DFT results

Ir$_3$Si (space group I4/mcm, #140), face: (0 0 1), rich: Ir
functional: r2SCAN
surface energy of the lowest termination of (001) where Ir is richest: 2.59 J/m²

Sc$_2$CO (space group I4$_1$/amd, #141)
functional: r2SCAN
computed band gap: 0.0 eV

YZnAsO (space group R$\bar{3}$m, #166), (10$\bar{1}$4) surface plane
functional: r2SCAN
surface energy: 0.5 J/m²

ThOsIrSiP (space group P4/nmm, #129), (001) surface plane
functional: PET-MAD, on structures that it relaxed and DFT didn't
remark: on the Th side of (001), nearest to Ir
barrier to splitting adsorbed N2 by a learned potential, which relaxed the structures: 1.26 eV
transition-state energy for splitting N2 by a learned potential, which relaxed the structures: -0.74 eV
energy of N2's fragments side by side by a learned potential, which relaxed the structures: -2.25 eV

Mo$_4$Sn (space group P4/nmm, #129)
functional: r2SCAN
net magnetic moment: 0.0 μB per atom

Hf$_2$SnSb$_3$ (space group P$\bar{4}$m2, #115), (110) surface plane
functional: r2SCAN+rVV10
surface energy: 1.0 J/m²

sulfur-bridged dimer H$_3$CO–Si(NH)(O)–S–Si–NH$_2$ at a strain of +1.5%
functional: PBE
strain and crowding energy: 1.15 eV per dimer
ionisation energy: 3.90 eV

TaRuAs (space group Pnma)
functional: PBEsol
net magnetic moment: 0.0 μB per atom

LaTh$_2$Se$_4$ (space group Cmmm, #65)
functional: r2SCAN
net magnetic moment: 0.0 μB per atom

L12 TiCo$_3$, interstitial hydrogen atom (H$_{i}$)
functional: r2SCAN
binding energy of one added H atom: 0.07 eV
volume that one added H atom takes up: 0.9 Å³
change of the cell's net moment with one H atom added: -1.01 μB

ramsdellite titanium dioxide (space group Pnma, #62)
functional: HSE06
computed band gap: 4.1 eV
experimental value: TiO2 (anatase, I41/amd): band gap 3.23 eV

HoPdGe (space group Imm2)
functional: r2SCAN
density: 9.98 g/cm³
energy above competing phases: -55 meV/atom
states at Fermi level: 0.35 per eV per atom

TlBi$_2$ReO$_8$ (space group C2/m, #12), (001) surface plane
functional: r2SCAN
semilocal ionisation energy: 7.85 eV
semilocal electron affinity: 5.39 eV

LaCoSb$_2$ (space group P4/nmm, #129), (110) surface plane
functional: r2SCAN+rVV10
surface energy: 1.2 J/m²

NC–Si–Si–F dimer under +1% strain
functional: Quantum ESPRESSO (PBE, equivalent core)
Si 2p shift of the right atom: 1.01 eV

LaRhGe (space group P4/nmm, #129), (001) surface plane
functional: r2SCAN
work function: 2.2 eV